When the band of the O-H stretch of hydrogen-bonded OH2 bonded to Mg (one mode per cell) at the reacting site before the step Mg-O-H* + Hf(NMe2)4 → Mg-O-Hf(NMe2)3* + HNMe2 (earlier: MgCp2 binds at O-H and loses Cp as CpH, then H2O replaces the grafted group's Cp with OH, releasing CpH) on hydroxylated (101) face of α-cristobalite SiO2 with 4.9 OH nm⁻² present as single silanols (A_cell = 1.6 nm²) is calculated with r²SCAN+rVV10 (remark: such values missed their lab check in r2SCAN+rVV10; other bonds also changed, which the equation doesn't show), the harmonic vibrational wavenumber ν̃ is 3255 cm^-1 and the harmonic wavenumber with deuterium substituted for hydrogen is 2368 cm^-1.